Simulation summary

1. SnBeI4 (Cm, #8): r2SCAN with spin-orbit coupling valley splitting Δ_v of the valence band edge at the r²SCAN level 0.000 meV